{"formula": "amorphous InGaZnO_x (In/Ga/Zn molar ratio 3/1/1)", "case": "O atom (bonded to 1 In, 1 Ga and 2 Zn; 3.94 Å from the defect) at interstitial H (charge -1; as H on metal; nearest metals In at 1.9 Å, In at 1.9 Å, Ga at 2.7 Å, Zn at 3.0 Å and Zn at 3.0 Å)", "xc": "HSE06 on r2SCAN geometries", "remark": "such values missed their lab check; a learned potential made the glass; usually not the lowest form at this charge; includes a lasting rearrangement of the glass", "nuclear quadrupole coupling constant C_Q of ¹⁷O [MHz]": -3.60}